PbB2ZrO6 [R-3] | r2SCAN meta-GGA | theoretical density 5.561 g/cm^3 | mean nearest-neighbour distance 1.572 Å | lattice constant a 5.087 Å | cell length c 16.63 Å | average Zr-site bond length (6 nearest neighbors) 2.095 Å
Zr2Nb4Mo2Si3Ge [C2] | r2SCAN meta-GGA | theoretical density 7.492 g/cm^3 | mean nearest-neighbour distance 2.619 Å | lattice constant a 8.821 Å | b-axis length 8.782 Å | cell length c 5.166 Å | β (conventional cell) 90.05 °
Zn4Bi2O [I4/mmm] | r2SCAN meta-GGA | theoretical density 8.364 g/cm^3 | mean nearest-neighbour distance 2.277 Å | lattice constant a 4.581 Å | cell length c 13.16 Å | average distance from the Zn site to its first coordination shell 2.188 Å
WSnTe4 [Cm] | r2SCAN+rVV10 | theoretical density 7.810 g/cm^3 | mean nearest-neighbour distance 2.769 Å | lattice constant a 13.16 Å | b-axis length 3.694 Å | cell length c 7.267 Å | β (conventional cell) 101.9 °